Calculated properties

## tetragonal Fe2MnGeN (space group I4/mcm)
MACE-MPA-0 (machine-learned potential) results
remark: not the ground state
stiffness matrix element C44: 33.57 GPa
Poisson's ratio (Hill): 0.309
polycrystalline longitudinal elastic wave velocity vl: 4.885 km/s
aggregate shear-wave velocity VS: 2.570 km/s
θD from the mean sound velocity: 388.1 K

## RbSrCl3 (space group P4/mbm)
DFT (r2SCAN) results
stiffness matrix element C44: 8.49 GPa
Poisson's ratio (Hill): 0.309
polycrystalline longitudinal elastic wave velocity vl: 3.647 km/s
aggregate shear-wave velocity VS: 1.916 km/s
θD from the mean sound velocity: 196.9 K

## In3Bi3Se8 (space group R-3m)
PET-OMAD-S (machine-learned potential) results
stiffness matrix element C44: 10.74 GPa
Poisson's ratio (Hill): 0.394
polycrystalline longitudinal elastic wave velocity vl: 3.125 km/s
aggregate shear-wave velocity VS: 1.309 km/s
θD from the mean sound velocity: 142.1 K

## tetragonal TaNiGa (space group I4mm)
PET-OMat-S (machine-learned potential) results
stiffness matrix element C44: 105.4 GPa
Poisson's ratio (Hill): 0.344
polycrystalline longitudinal elastic wave velocity vl: 4.651 km/s
aggregate shear-wave velocity VS: 2.270 km/s
θD from the mean sound velocity: 312.8 K